First-principles data

Crystal, Symmetry, Functional, Remark, Result
hexagonal LiC, "P-6m2, #187", PET-OMat-S (machine-learned potential), -, energy relative to the Immm structure 1605 meV/atom
rhombohedral Bi, R-3m, PBE, doubtful, density of states within about 0.4 eV of the Fermi level 0.187 states/eV per atom